Compound & Symmetry & Case & Functional & Remark & Surface energy σ [J/m^2] \\
\hline
Mo5Ir4Rh intermetallic & P4/mmm, #123 & (110) face, 3.9 Å thick film & PBEsol & - & 3.27 \\
Tl4SSe & C2/m & (010) surface, 4.4 Å film & PET-OMat-S (machine-learned potential) & - & 0.17 \\
TaW3 & Immm & (010) surface, 9.0 Å film & r²SCAN+rVV10 & doubtful: it includes the strain energy of another functional's geometry & 3.66 \\
ZrPd5Ag2 & I4/mmm & (100) surface, 8.1 Å film & HSE06 & doubtful: it includes the strain energy of another functional's geometry & 1.44 \\
YScPd4Sn2 intermetallic & R-3m, #166 & (11-20) face, 11.6 Å thick film & r²SCAN+SOC & doubtful: it includes the strain energy of another functional's geometry & 1.16 \\
Ca2CdO3 & Immm & (001) surface, 10.0 Å film & HSE06 & - & 1.52 \\
Ta2VFe intermetallic & Fm-3m, #225 & (110) face, 4.3 Å thick film & MACE-MPA-0 (machine-learned potential) & - & 2.24 \\
K2GeF6 & Fm-3m & (110) surface, 5.8 Å film & WC & doubtful: it includes the strain energy of another functional's geometry & 0.19 \\
rock-salt strontium polonide & - & (110) face, 11.9 Å thick film & PET-MAD-S 1.6 (machine-learned potential) & - & 0.61 \\
platinum zinc silicide (Pt2ZnSi2) & C2/m, #12 & (110) face, 4.1 Å thick film & HSE06 & doubtful: it includes the strain energy of another functional's geometry & 1.42 \\
IrCu3 & P63/mmc & (10-10) surface, 4.5 Å film & r²SCAN+D3(BJ) & - & 2.14 \\
strontium antimonide (Sr2Sb) & I4/mmm, #139 & (100) face, 7.4 Å thick film & PBEsol & - & 0.56 \\
CaAu2AgAl2 intermetallic & P-3m1, #164 & (11-20) face, 11.1 Å thick film & r²SCAN & - & 1.07 \\
beta-ditantalum nitride & - & (10-11) face, 13.4 Å thick film & r²SCAN & - & 3.06 \\
Zr3CP & Cmcm & (100) surface, 5.2 Å film & r²SCAN & - & 2.52 \\
Mo3Ge2Si4 & I4/mmm & (110) surface, 9.1 Å film & SevenNet-0 (machine-learned potential) & - & 0.92 \\
IrIn5 intermetallic & I4/mcm, #140 & (100) face, 10.6 Å thick film & BEEF-vdW & doubtful: it includes the strain energy of another functional's geometry & 0.50 \\
orthorhombic ruthenium diboride & - & (100) face, 4.3 Å thick film & PBEsol & - & 3.08 \\
CoPt & P4/nmm & (110) surface, 7.6 Å film & PBEsol & - & 2.45 \\
Rh2In2Sn intermetallic & P-3m1, #164 & (10-10) face, 3.8 Å thick film & HISS+SOC & doubtful: it includes the strain energy of another functional's geometry & 1.50 \\
MnAl4 intermetallic & I4/m, #87 & (110) face, 4.4 Å thick film & MACE-MPA-0 (machine-learned potential) & - & 1.39 \\
potassium palladium telluride (K2Pd3Te4) & Fmmm, #69 & (001) face, 6.7 Å thick film & r²SCAN+SOC & doubtful: it includes the strain energy of another functional's geometry & 0.09 \\
gold indium antimonide (Au4In2Sb) & R-3m, #166 & (11-20) face, 9.0 Å thick film & HSE12 & doubtful: it includes the strain energy of another functional's geometry & 0.48 \\
CoPt5 & Cmmm & (010) surface, 11.6 Å film & MACE-MPA-0 (machine-learned potential) & - & 1.86 \\